Relaxed structures from a DFT study of Nb on Si's site at the C core of the basal 30° Shockley partial in SiC (P63mc)

They can include metastable forms and reference structures, such as a clean host or a free molecule. Learned potentials proposed many of the starting structures, and made any amorphous part.

The defect in the dipole's cell (C448NbSi447, net moment 1 μB), relaxed in r2SCAN:
896
Lattice="19.1785 -20.1684 -0.681 18.2296 20.1684 0.7312 0 0 12.3107" pbc="T T T"
Si 17.153 0.31 0.037
Si 20.819 -2.199 0.136
C 15.402 -0.331 0.094
Si 11.931 0.226 0.067
C 17.266 -17.957 0.189
Si 20.828 -17.332 0.191
C 20.883 -15.442 0.246
C 20.897 -5.353 0.244
Si 19.106 -4.729 0.231
C 19.054 -2.834 0.162
C 24.432 -2.799 0.187
Si 15.495 -2.221 0.197
Si 26.209 -2.137 0.198
C 15.55 -15.434 0.284
Si 19.11 -14.809 0.258
C 19.139 -12.913 0.29
C 24.498 -12.924 0.312
Si 15.584 -12.288 0.324
Si 20.923 -12.289 0.29
C 15.592 -10.403 0.325
C 20.931 -10.397 0.302
Si 17.369 -9.772 0.302
Si 22.713 -9.762 0.323
C 17.362 -7.88 0.285
C 22.706 -7.86 0.318
Si 15.583 -7.262 0.299
Si 20.919 -7.244 0.284
C 15.564 -5.377 0.273
Si 13.784 -4.759 0.312
Si 24.473 -4.695 0.279
C 13.745 -2.867 0.277
Si 10.251 -2.307 0.335
C 13.805 -12.903 0.364
C 10.257 -10.391 0.427
C 26.286 -10.398 0.385
Si 12.037 -9.774 0.376
C 12.033 -7.892 0.356
Si 10.253 -7.286 0.416
Si 26.284 -7.21 0.392
C 10.249 -5.413 0.42
C 26.28 -5.298 0.359
Si 28.071 -9.766 0.451
C 28.066 -7.853 0.477
Si 8.48 -4.784 0.492
Si 29.895 -4.698 0.543
C 8.488 -2.903 0.529
C 31.673 -5.349 0.596
C 29.939 -2.8 0.603
Si 4.994 -2.224 0.644
Si 8.649 0.24 0.584
C 3.216 -2.846 0.661
Si 31.752 -2.191 0.689
C 5.068 -0.33 0.74
C 31.879 -0.296 0.835
Si 3.319 0.311 0.77
Si 35.418 0.321 0.834
Si 30.141 0.345 0.91
C 3.416 2.202 0.867
Si 7.043 2.798 0.93
C 8.816 2.101 1.038
C 30.201 2.243 1.025
Si 33.737 2.846 0.96
C 7.083 4.691 0.995
Si 5.297 5.341 0.962
Si 7.108 7.867 1.039
Si 28.48 2.972 1.143
Si 10.701 5.314 1.131
Si 32.016 5.375 1.069
C 10.698 7.228 1.131
C 28.491 4.828 1.164
Si 26.711 5.421 1.242
C 26.709 7.298 1.233
Si 12.477 7.861 1.212
Si 28.488 7.905 1.173
C 12.468 9.76 1.219
Si 24.927 10.399 1.227
C 24.928 12.28 1.222
Si 12.472 12.925 1.249
C 25 2.253 1.317
C 12.507 4.688 1.275
C 23.184 4.753 1.325
Si 16.083 5.351 1.339
Si 21.407 5.373 1.347
C 16.055 7.247 1.29
C 21.385 7.264 1.313
Si 17.83 7.877 1.309
Si 23.155 7.896 1.286
C 17.819 9.766 1.295
C 23.15 9.776 1.266
Si 14.251 10.393 1.264
Si 19.597 10.399 1.294
C 14.254 12.294 1.283
C 19.603 12.292 1.299
Si 17.827 12.915 1.308
Si 23.157 12.907 1.268
C 17.851 14.805 1.338
C 23.172 14.789 1.297
Si 16.08 15.439 1.338
Si 21.408 15.43 1.334
Si 25.075 0.353 1.439
C 19.714 2.215 1.434
Si 12.594 2.787 1.411
Si 17.929 2.837 1.437
Si 23.226 2.865 1.375
C 17.871 4.726 1.367
C 16.13 17.334 1.398
Si 17.919 17.964 1.414
C 23.344 -0.297 1.529
Si 19.812 0.32 1.54
C 14.395 2.191 1.463
C 17.998 19.859 1.491
C 18.064 -0.322 1.582
Si 14.473 0.297 1.618
C 19.925 -17.959 1.715
Si 18.162 -17.329 1.736
C 16.396 -2.847 1.736
C 21.731 -2.822 1.698
Si 18.153 -2.211 1.69
Si 23.502 -2.181 1.691
C 12.686 -0.37 1.713
C 18.212 -15.439 1.791
Si 16.444 -14.805 1.823
Si 21.788 -14.815 1.795
C 21.816 -12.915 1.827
Si 18.25 -12.29 1.834
Si 23.604 -12.293 1.849
C 18.259 -10.402 1.839
Si 20.038 -9.768 1.838
C 14.695 -7.881 1.847
C 20.031 -7.871 1.825
Si 18.248 -7.253 1.817
C 18.227 -5.365 1.782
C 23.582 -5.334 1.82
Si 16.443 -4.74 1.794
Si 21.783 -4.718 1.777
C 27.207 -2.72 1.817
Si 12.838 -2.245 1.815
C 16.469 -12.912 1.854
Si 12.923 -12.275 1.914
C 12.927 -10.398 1.906
C 23.609 -10.395 1.868
Si 14.702 -9.772 1.867
Si 25.393 -9.757 1.914
C 25.387 -7.846 1.921
Si 12.913 -7.267 1.884
Si 23.597 -7.229 1.861
C 12.895 -5.38 1.868
Si 11.114 -4.758 1.942
Si 27.191 -4.653 1.904
C 11.07 -2.83 1.948
Si 9.364 -9.775 1.974
C 9.362 -7.899 1.961
Si 7.589 -7.277 2.02
Si 28.965 -7.222 2.034
C 7.597 -5.401 2.041
C 28.975 -5.316 2.051
Si 5.836 -4.753 2.101
Si 7.66 -2.265 2.113
Si 29.051 -2.159 2.144
Si 32.58 -4.721 2.159
C 5.872 -2.86 2.157
C 32.63 -2.824 2.227
Si 2.344 -2.21 2.211
C 7.816 -0.378 2.191
Si 34.429 -2.201 2.264
C 2.414 -0.315 2.286
Si 0.662 0.318 2.311
Si 6.018 0.286 2.269
Si 27.636 0.551 2.348
C 34.518 -0.306 2.362
Si 32.76 0.33 2.4
C 6.115 2.174 2.434
Si 4.335 2.82 2.423
C 29.274 -0.293 2.454
C 32.843 2.22 2.494
C 4.389 4.713 2.484
Si 9.786 2.74 2.619
Si 31.091 2.862 2.565
C 9.794 4.654 2.629
C 31.124 4.751 2.614
Si 8.001 5.313 2.556
C 8.009 7.226 2.582
C 27.621 2.369 2.706
Si 29.37 5.419 2.695
C 29.376 7.296 2.704
Si 9.794 7.856 2.655
C 9.787 9.761 2.681
Si 11.57 10.396 2.748
Si 25.853 2.918 2.827
C 25.829 4.791 2.8
Si 13.403 5.336 2.813
Si 24.056 5.397 2.847
C 13.38 7.236 2.768
C 24.044 7.282 2.823
Si 15.158 7.869 2.817
Si 20.495 7.885 2.849
Si 25.818 7.903 2.778
C 15.146 9.761 2.81
C 20.487 9.77 2.831
C 25.816 9.777 2.758
Si 16.927 10.396 2.831
Si 22.262 10.402 2.81
C 11.569 12.303 2.773
C 16.932 12.292 2.843
C 22.267 12.289 2.81
Si 15.153 12.917 2.831
Si 20.495 12.914 2.838
C 11.62 2.135 2.916
C 22.361 2.23 2.934
C 15.201 4.718 2.882
C 20.531 4.736 2.899
Si 18.75 5.362 2.898
C 18.723 7.256 2.855
C 15.177 14.809 2.861
C 20.515 14.801 2.867
Si 18.747 15.435 2.886
C 18.792 17.329 2.942
C 26.056 -0.247 2.992
Si 22.449 0.335 3.05
C 17.06 2.206 2.993
Si 15.27 2.828 2.978
Si 20.582 2.848 2.959
C 15.415 -0.337 3.145
C 20.703 -0.311 3.098
Si 17.16 0.31 3.1
C 19.052 -2.834 3.243
Si 20.817 -2.199 3.217
C 17.264 -17.957 3.265
Si 20.828 -17.333 3.265
C 20.883 -15.442 3.323
Si 19.11 -14.809 3.335
C 15.565 -5.378 3.348
C 20.897 -5.353 3.323
Si 19.106 -4.729 3.31
C 13.749 -2.873 3.339
C 24.449 -2.787 3.263
Si 15.497 -2.225 3.265
Si 26.237 -2.117 3.282
Si 11.8 0.253 3.302
C 15.55 -15.434 3.361
C 13.805 -12.903 3.441
C 19.139 -12.913 3.367
C 24.498 -12.923 3.389
Si 15.584 -12.288 3.4
Si 20.923 -12.289 3.367
C 15.592 -10.404 3.399
C 20.931 -10.398 3.379
Si 17.369 -9.772 3.379
Si 22.713 -9.763 3.401
C 12.033 -7.893 3.434
C 17.363 -7.88 3.361
C 22.705 -7.862 3.396
Si 15.584 -7.262 3.377
Si 20.918 -7.244 3.363
C 26.283 -5.298 3.435
Si 13.786 -4.762 3.387
Si 24.48 -4.689 3.356
C 10.257 -10.389 3.505
C 26.287 -10.402 3.462
Si 12.037 -9.775 3.452
Si 28.07 -9.765 3.529
Si 10.253 -7.288 3.485
Si 26.285 -7.21 3.469
C 10.248 -5.417 3.49
C 28.066 -7.853 3.555
Si 8.476 -4.793 3.581
Si 29.893 -4.699 3.626
C 8.475 -2.921 3.64
Si 10.23 -2.318 3.595
C 31.672 -5.349 3.675
C 3.216 -2.846 3.732
C 29.935 -2.802 3.693
Si 4.995 -2.224 3.712
Si 31.747 -2.186 3.773
C 5.075 -0.329 3.782
Si 3.321 0.311 3.826
Si 8.594 0.262 3.829
C 31.859 -0.293 3.931
Si 35.419 0.321 3.912
C 3.419 2.201 3.94
Si 30.101 0.353 4.005
Si 7.034 2.802 4.01
Si 33.736 2.846 4.036
Si 5.297 5.343 4.039
C 8.816 2.138 4.079
C 30.204 2.241 4.109
C 7.08 4.695 4.071
Si 32.017 5.375 4.146
Si 7.111 7.861 4.116
C 10.219 -0.508 4.155
Si 28.475 2.928 4.229
C 28.486 4.803 4.245
Si 10.702 5.302 4.201
C 10.693 7.215 4.202
C 12.507 4.691 4.341
Si 26.713 5.415 4.32
C 26.71 7.295 4.31
Si 12.475 7.856 4.288
Si 28.487 7.907 4.251
C 12.465 9.756 4.297
C 23.15 9.776 4.343
Si 14.249 10.392 4.342
Si 24.927 10.399 4.304
C 24.929 12.281 4.297
Si 12.472 12.924 4.327
Si 23.158 12.907 4.343
C 25.001 2.262 4.392
Si 12.545 2.798 4.446
C 17.87 4.726 4.446
C 23.184 4.754 4.402
Si 16.082 5.352 4.418
Si 21.408 5.374 4.424
C 16.056 7.248 4.369
C 21.386 7.265 4.39
Si 17.831 7.877 4.387
Si 23.155 7.897 4.363
C 17.819 9.766 4.373
Si 19.597 10.399 4.371
C 14.253 12.292 4.361
C 19.603 12.292 4.377
Si 17.827 12.915 4.386
C 17.851 14.804 4.416
C 23.172 14.79 4.37
Si 16.08 15.438 4.415
Si 21.408 15.43 4.409
Si 25.115 0.37 4.5
C 14.366 2.192 4.511
C 19.713 2.215 4.516
Si 17.928 2.837 4.519
Si 23.228 2.866 4.45
C 16.13 17.333 4.475
Si 17.919 17.963 4.491
C 23.366 -0.289 4.59
Si 19.803 0.32 4.621
C 17.998 19.858 4.569
C 18.048 -0.321 4.664
Si 14.542 0.297 4.673
C 19.924 -17.96 4.79
Si 18.16 -17.329 4.812
C 16.387 -2.844 4.816
C 21.736 -2.82 4.772
Si 18.147 -2.21 4.769
Si 23.507 -2.174 4.764
C 12.851 -0.366 4.759
C 18.211 -15.439 4.869
Si 16.443 -14.805 4.9
Si 21.785 -14.811 4.872
C 16.468 -12.912 4.932
C 21.815 -12.913 4.905
Si 18.25 -12.289 4.911
Si 23.604 -12.293 4.927
C 18.258 -10.401 4.917
C 23.609 -10.396 4.946
Si 14.707 -9.778 4.944
Si 20.037 -9.768 4.915
C 14.706 -7.894 4.925
C 20.029 -7.872 4.903
Si 18.246 -7.253 4.895
Si 23.598 -7.23 4.937
C 12.928 -5.421 4.946
C 18.223 -5.364 4.86
C 23.583 -5.334 4.894
Si 16.438 -4.739 4.873
Si 21.785 -4.716 4.853
C 27.198 -2.73 4.898
Si 12.876 -2.262 4.884
Si 12.924 -12.274 4.991
C 12.928 -10.397 4.984
Si 25.393 -9.759 4.991
C 9.365 -7.892 5.039
C 25.388 -7.846 4.997
Si 12.93 -7.288 4.961
Si 11.155 -4.839 5.016
Si 27.188 -4.657 4.982
C 11.169 -3.01 5.018
Si 9.366 -9.771 5.053
Si 7.587 -7.28 5.099
Si 28.964 -7.223 5.112
C 7.588 -5.409 5.121
C 28.973 -5.32 5.13
Si 5.826 -4.759 5.179
Si 32.582 -4.723 5.236
C 5.84 -2.873 5.235
Si 7.599 -2.256 5.189
Si 29.022 -2.147 5.223
C 32.635 -2.827 5.302
Si 2.349 -2.21 5.287
Si 34.432 -2.201 5.341
C 7.609 -0.361 5.278
C 2.429 -0.315 5.361
C 34.525 -0.306 5.437
Si 0.668 0.317 5.387
Si 5.922 0.3 5.355
C 29.161 -0.262 5.515
Si 32.772 0.331 5.469
C 6.092 2.186 5.508
Si 4.324 2.831 5.499
C 32.846 2.221 5.571
Si 31.095 2.864 5.64
C 4.384 4.72 5.561
Si 8 5.31 5.633
Si 9.797 2.74 5.672
C 9.796 4.653 5.703
C 31.126 4.752 5.691
C 8.007 7.223 5.661
Si 9.793 7.851 5.731
C 27.592 2.373 5.779
Si 29.371 5.421 5.764
C 13.377 7.231 5.845
C 29.377 7.297 5.778
C 9.786 9.757 5.758
C 25.816 9.779 5.836
Si 11.569 10.394 5.825
C 10.242 -0.517 5.895
Si 25.839 2.929 5.901
C 25.823 4.798 5.879
Si 13.396 5.329 5.891
Si 24.053 5.401 5.925
C 18.725 7.256 5.933
C 24.043 7.284 5.9
Si 15.156 7.867 5.895
Si 20.496 7.885 5.927
Si 25.818 7.904 5.855
C 15.144 9.76 5.888
C 20.487 9.771 5.909
Si 16.926 10.395 5.909
Si 22.263 10.402 5.887
C 11.569 12.302 5.851
C 16.932 12.291 5.92
C 22.268 12.29 5.887
Si 15.153 12.916 5.909
Si 20.495 12.914 5.915
C 15.178 14.807 5.939
C 20.516 14.801 5.944
C 25.949 -0.285 6.048
C 11.637 2.155 5.976
C 22.366 2.23 6.011
Si 15.239 2.825 6.046
Si 20.587 2.848 6.036
C 15.193 4.715 5.96
C 20.533 4.736 5.976
Si 18.752 5.362 5.974
Si 18.748 15.436 5.963
C 18.794 17.33 6.019
Si 22.462 0.335 6.117
Si 27.59 0.555 6.142
C 17.04 2.206 6.068
C 20.712 -0.312 6.171
Si 11.867 0.264 6.208
Si 17.15 0.311 6.194
C 17.265 -17.957 6.344
Si 20.822 -17.332 6.341
C 19.055 -2.835 6.318
C 24.433 -2.799 6.342
Si 20.821 -2.2 6.292
C 15.399 -0.33 6.251
C 15.55 -15.434 6.44
C 20.881 -15.441 6.4
Si 19.109 -14.808 6.413
C 19.138 -12.913 6.445
Si 20.923 -12.289 6.445
C 17.362 -7.879 6.44
Si 20.919 -7.244 6.44
C 15.563 -5.376 6.429
C 20.898 -5.353 6.399
Si 19.107 -4.729 6.386
Si 24.473 -4.695 6.434
C 13.743 -2.863 6.434
Si 15.494 -2.22 6.353
Si 26.209 -2.137 6.353
C 13.804 -12.903 6.519
C 24.499 -12.926 6.467
Si 15.583 -12.288 6.48
C 15.592 -10.404 6.48
C 20.931 -10.397 6.457
C 26.287 -10.402 6.539
Si 12.037 -9.776 6.531
Si 17.369 -9.772 6.457
Si 22.713 -9.762 6.478
C 12.033 -7.894 6.511
C 22.706 -7.86 6.473
Si 15.583 -7.262 6.455
Si 26.284 -7.209 6.547
C 26.28 -5.298 6.514
Si 13.783 -4.757 6.468
Si 10.248 -2.321 6.488
C 10.257 -10.391 6.582
Si 28.069 -9.764 6.606
C 28.066 -7.853 6.632
Si 10.253 -7.287 6.572
C 10.25 -5.416 6.575
Si 8.478 -4.79 6.645
Si 29.895 -4.698 6.699
C 8.485 -2.915 6.679
Si 8.656 0.238 6.728
C 31.673 -5.349 6.752
C 3.214 -2.847 6.815
C 29.939 -2.8 6.759
Si 4.991 -2.226 6.796
Si 31.752 -2.191 6.844
C 5.06 -0.332 6.887
Si 3.313 0.311 6.921
C 31.879 -0.296 6.991
Si 35.417 0.321 6.99
C 3.406 2.202 7.012
Si 30.142 0.345 7.065
C 8.831 2.109 7.107
Si 7.03 2.786 7.076
Si 33.736 2.846 7.115
C 7.085 4.684 7.147
Si 5.297 5.338 7.116
C 30.202 2.243 7.18
Si 32.016 5.375 7.224
Si 7.111 7.861 7.195
Si 28.48 2.972 7.298
C 28.491 4.828 7.319
Si 10.695 5.298 7.281
C 10.69 7.213 7.279
Si 28.488 7.904 7.328
C 12.498 4.688 7.427
Si 26.711 5.421 7.397
C 16.056 7.248 7.444
C 26.709 7.298 7.388
Si 12.474 7.855 7.365
Si 23.155 7.897 7.442
C 12.465 9.755 7.374
C 23.15 9.776 7.422
Si 14.249 10.391 7.42
Si 19.598 10.399 7.449
Si 24.927 10.398 7.383
C 14.253 12.292 7.438
C 24.928 12.279 7.377
Si 12.472 12.924 7.404
Si 23.157 12.906 7.423
C 25.001 2.252 7.473
Si 12.519 2.793 7.531
Si 23.227 2.865 7.531
C 17.871 4.727 7.521
C 23.185 4.753 7.481
Si 16.083 5.352 7.492
Si 21.408 5.373 7.503
C 21.386 7.265 7.468
Si 17.831 7.877 7.464
C 17.819 9.766 7.45
C 19.603 12.292 7.454
Si 17.827 12.915 7.463
C 17.851 14.805 7.493
C 23.171 14.788 7.451
Si 16.08 15.439 7.493
Si 21.407 15.429 7.488
Si 25.075 0.353 7.595
C 14.339 2.191 7.595
C 19.714 2.215 7.588
Si 17.927 2.838 7.589
C 16.13 17.334 7.553
Si 17.919 17.964 7.569
C 17.998 19.859 7.646
C 18.065 -0.323 7.735
C 23.345 -0.297 7.685
Si 19.812 0.32 7.695
Si 18.154 -2.211 7.844
Si 23.503 -2.181 7.847
Si 14.454 0.298 7.764
C 19.924 -17.959 7.87
Si 18.161 -17.328 7.891
C 18.212 -15.439 7.946
Si 21.786 -14.813 7.949
C 18.227 -5.365 7.937
Si 16.443 -4.741 7.949
Si 21.783 -4.718 7.932
C 16.397 -2.848 7.89
C 21.732 -2.822 7.853
C 12.662 -0.349 7.855
Si 16.444 -14.805 7.978
C 16.469 -12.912 8.009
C 21.815 -12.914 7.981
Si 18.25 -12.289 7.989
Si 23.603 -12.292 8.003
C 18.259 -10.401 7.995
C 23.608 -10.395 8.023
Si 14.702 -9.772 8.022
Si 20.038 -9.767 7.993
C 14.694 -7.881 8.003
C 20.031 -7.872 7.98
Si 12.913 -7.268 8.038
Si 18.248 -7.253 7.972
Si 23.597 -7.229 8.016
C 12.894 -5.382 8.022
C 23.582 -5.334 7.976
C 27.207 -2.72 7.972
Si 12.828 -2.235 7.964
Si 12.923 -12.275 8.069
C 12.927 -10.398 8.062
Si 9.364 -9.775 8.13
Si 25.392 -9.757 8.067
C 9.362 -7.899 8.117
C 25.387 -7.845 8.075
Si 11.113 -4.76 8.097
Si 27.191 -4.653 8.059
C 11.066 -2.832 8.104
Si 7.588 -7.278 8.175
Si 28.965 -7.222 8.189
C 7.596 -5.403 8.196
C 28.975 -5.316 8.206
Si 5.833 -4.756 8.256
Si 32.58 -4.721 8.315
C 5.866 -2.865 8.31
Si 7.653 -2.277 8.254
Si 29.051 -2.159 8.299
C 7.8 -0.398 8.314
C 32.631 -2.824 8.382
Si 2.343 -2.21 8.366
Si 34.43 -2.201 8.42
C 2.413 -0.315 8.441
Si 6.005 0.282 8.413
C 34.518 -0.306 8.518
Si 0.661 0.319 8.466
Si 27.636 0.551 8.504
C 29.274 -0.293 8.61
Si 32.76 0.33 8.556
C 6.078 2.172 8.564
C 32.843 2.22 8.65
Si 4.315 2.821 8.565
C 4.385 4.714 8.637
Si 9.745 2.716 8.724
Si 31.091 2.862 8.721
Si 7.994 5.31 8.714
C 8.007 7.224 8.739
C 9.785 4.64 8.781
C 31.124 4.751 8.77
Si 9.793 7.858 8.805
C 9.785 9.762 8.833
C 27.621 2.369 8.861
Si 29.37 5.419 8.85
C 13.38 7.234 8.919
C 29.376 7.296 8.859
Si 25.818 7.903 8.933
C 25.816 9.777 8.914
Si 11.569 10.396 8.903
C 11.569 12.303 8.928
Si 25.854 2.918 8.982
C 15.198 4.714 9.031
C 25.829 4.791 8.955
Si 13.402 5.334 8.965
Si 24.056 5.397 9.003
C 18.723 7.256 9.01
C 24.044 7.282 8.978
Si 15.158 7.868 8.971
Si 20.495 7.885 9.005
C 15.146 9.761 8.965
C 20.487 9.77 8.986
Si 16.927 10.395 8.986
Si 22.262 10.402 8.965
C 16.932 12.292 8.998
C 22.267 12.289 8.965
Si 15.153 12.917 8.986
Si 20.495 12.914 8.993
C 15.177 14.809 9.017
C 20.515 14.8 9.023
Si 18.747 15.435 9.041
C 26.056 -0.247 9.147
C 11.586 2.135 9.098
C 17.051 2.205 9.135
C 22.361 2.23 9.089
Si 15.258 2.825 9.11
Si 20.582 2.848 9.113
C 20.531 4.736 9.054
Si 18.749 5.361 9.052
C 18.792 17.329 9.097
Si 17.157 0.309 9.248
Si 22.449 0.335 9.205
C 15.411 -0.338 9.29
C 20.703 -0.312 9.252
C 17.266 -17.956 9.421
Si 20.828 -17.333 9.421
C 19.052 -2.834 9.398
C 24.449 -2.787 9.419
Si 15.495 -2.226 9.415
Si 20.817 -2.199 9.372
Si 26.237 -2.117 9.437
C 15.551 -15.434 9.517
C 20.883 -15.442 9.478
Si 19.11 -14.809 9.49
C 19.138 -12.913 9.522
C 24.495 -12.921 9.544
Si 20.923 -12.289 9.523
C 20.931 -10.398 9.535
Si 17.369 -9.772 9.534
C 17.363 -7.88 9.517
Si 15.584 -7.263 9.532
Si 20.918 -7.244 9.518
C 15.565 -5.378 9.502
C 20.897 -5.354 9.478
Si 13.785 -4.763 9.537
Si 19.106 -4.729 9.465
Si 24.48 -4.689 9.512
C 13.747 -2.875 9.484
Si 11.789 0.247 9.459
C 13.805 -12.903 9.597
Si 15.584 -12.288 9.556
Si 26.285 -12.301 9.59
C 15.592 -10.403 9.555
C 26.285 -10.397 9.615
Si 12.036 -9.775 9.607
Si 22.713 -9.763 9.556
C 12.033 -7.893 9.589
C 22.705 -7.862 9.551
Si 10.253 -7.287 9.64
Si 26.285 -7.21 9.624
C 10.247 -5.416 9.646
C 26.283 -5.298 9.59
C 10.256 -10.389 9.661
Si 28.07 -9.765 9.684
C 28.066 -7.853 9.71
Si 8.475 -4.793 9.735
Si 10.226 -2.317 9.749
C 31.672 -5.349 9.83
Si 29.893 -4.699 9.781
C 8.47 -2.919 9.791
C 29.935 -2.802 9.849
C 3.216 -2.846 9.888
Si 4.995 -2.225 9.868
Si 31.747 -2.187 9.929
C 5.075 -0.33 9.937
Si 8.554 0.217 9.94
Si 3.321 0.311 9.982
C 31.859 -0.293 10.087
Si 35.42 0.321 10.068
C 8.671 2.061 10.071
C 3.417 2.202 10.094
Si 6.973 2.795 10.137
Si 30.101 0.353 10.16
Si 33.737 2.846 10.192
C 7.073 4.692 10.228
Si 5.293 5.345 10.194
C 10.207 -0.499 10.306
C 30.204 2.241 10.264
Si 32.017 5.375 10.302
C 10.7 7.233 10.342
Si 28.475 2.928 10.385
C 28.486 4.803 10.401
Si 10.704 5.318 10.356
Si 12.478 7.862 10.44
Si 28.487 7.907 10.406
C 25 2.262 10.547
C 12.514 4.692 10.5
Si 26.713 5.415 10.476
C 16.054 7.246 10.523
C 21.385 7.265 10.546
C 26.71 7.295 10.466
Si 17.83 7.876 10.542
Si 23.155 7.897 10.519
C 12.468 9.76 10.452
C 17.819 9.765 10.528
C 23.15 9.776 10.499
Si 14.251 10.394 10.497
Si 19.597 10.399 10.527
Si 24.927 10.399 10.46
C 14.254 12.294 10.516
C 19.603 12.292 10.532
C 24.929 12.281 10.454
Si 12.472 12.925 10.482
Si 17.827 12.915 10.541
Si 23.157 12.907 10.499
C 23.172 14.789 10.526
Si 12.591 2.801 10.602
Si 23.227 2.866 10.605
C 17.869 4.725 10.599
C 23.184 4.754 10.558
Si 16.081 5.349 10.571
Si 21.407 5.373 10.579
C 17.852 14.805 10.571
Si 16.08 15.439 10.57
Si 21.407 15.43 10.564
C 16.131 17.334 10.631
Si 17.92 17.964 10.647
C 23.365 -0.289 10.745
Si 25.115 0.37 10.655
C 14.393 2.186 10.654
C 19.711 2.215 10.667
Si 17.924 2.835 10.667
C 17.999 19.859 10.725
C 18.046 -0.321 10.816
Si 14.546 0.288 10.821
Si 19.802 0.319 10.774
C 19.928 -17.96 10.948
C 21.735 -2.82 10.928
Si 18.146 -2.21 10.923
Si 23.507 -2.174 10.919
C 12.859 -0.392 10.896
Si 18.163 -17.33 10.969
C 18.212 -15.439 11.025
Si 21.785 -14.811 11.028
C 18.223 -5.364 11.015
C 23.583 -5.334 11.05
Si 16.438 -4.739 11.028
Si 21.785 -4.716 11.009
C 16.385 -2.844 10.969
Si 12.88 -2.275 11.031
Si 16.444 -14.805 11.056
C 16.469 -12.912 11.087
C 21.814 -12.913 11.06
Si 12.924 -12.274 11.146
Si 18.25 -12.29 11.067
Si 23.603 -12.292 11.082
C 12.928 -10.396 11.139
C 18.259 -10.401 11.073
C 23.609 -10.395 11.102
Si 14.707 -9.777 11.1
Si 20.038 -9.768 11.071
Si 25.393 -9.757 11.146
C 14.705 -7.893 11.08
C 20.029 -7.871 11.058
Si 12.93 -7.286 11.116
Si 18.246 -7.253 11.05
Si 23.598 -7.229 11.093
C 12.927 -5.418 11.099
Si 27.188 -4.657 11.138
C 27.198 -2.73 11.053
Si 9.366 -9.771 11.208
C 9.365 -7.891 11.195
C 25.388 -7.845 11.153
Si 11.152 -4.836 11.172
C 11.165 -3.003 11.174
Si 7.588 -7.278 11.255
Si 28.965 -7.223 11.268
C 7.589 -5.405 11.278
C 28.973 -5.32 11.285
Si 5.826 -4.76 11.335
Si 7.596 -2.259 11.347
Si 32.582 -4.722 11.391
C 5.838 -2.874 11.392
Si 2.351 -2.21 11.444
Si 29.022 -2.147 11.378
C 7.607 -0.369 11.436
C 32.636 -2.827 11.457
Si 34.432 -2.201 11.496
C 2.433 -0.314 11.519
Si 0.67 0.317 11.544
Si 5.922 0.299 11.513
C 34.525 -0.306 11.593
Si 32.772 0.331 11.624
C 29.161 -0.262 11.671
C 6.088 2.185 11.67
C 32.847 2.221 11.727
Nb 9.913 2.641 11.681
Si 4.322 2.831 11.659
C 4.382 4.721 11.717
Si 31.095 2.864 11.795
C 31.126 4.752 11.846
Si 7.995 5.328 11.796
C 7.998 7.239 11.814
C 27.592 2.373 11.934
C 9.79 4.766 11.867
Si 29.371 5.421 11.919
C 29.377 7.297 11.933
Si 9.794 7.849 11.884
C 9.787 9.758 11.913
C 10.256 -0.484 12.043
C 25.823 4.798 12.034
C 13.376 7.234 12
Si 15.156 7.868 12.049
Si 25.818 7.904 12.01
C 15.145 9.761 12.043
C 25.817 9.779 11.991
Si 11.57 10.395 11.981
Si 22.263 10.402 12.043
C 11.569 12.303 12.006
C 22.268 12.29 12.043
Si 25.838 2.929 12.057
C 15.197 4.712 12.115
C 20.532 4.736 12.131
Si 13.401 5.331 12.051
Si 18.75 5.361 12.129
Si 24.053 5.401 12.08
C 18.724 7.255 12.088
C 24.043 7.284 12.056
Si 20.496 7.884 12.082
C 20.487 9.77 12.064
Si 16.927 10.395 12.064
C 16.932 12.291 12.076
Si 15.153 12.917 12.064
Si 20.495 12.914 12.071
C 15.178 14.808 12.094
C 20.516 14.801 12.1
Si 18.748 15.436 12.119
C 25.948 -0.284 12.204
C 11.862 2.083 12.19
C 17.05 2.205 12.222
C 22.364 2.23 12.166
Si 15.255 2.821 12.204
Si 20.584 2.847 12.19
C 18.795 17.331 12.175
C 20.711 -0.311 12.325
Si 22.46 0.335 12.272
Si 27.59 0.555 12.297
